Computed values

[HSE06 hybrid DFT] Zn2Ag2Au3 (space group C2/m, #12), Mg atom occupying a Zn lattice site, substitution level 1/8: mean density of states in a window of roughly ±0.4 eV centred on EF = 0.215 states/eV per atom
[r2SCAN meta-GGA] AlAgS2 (100) surface (space group Pna21, #33), 13.2 Å thin film: electron affinity = 3.9 eV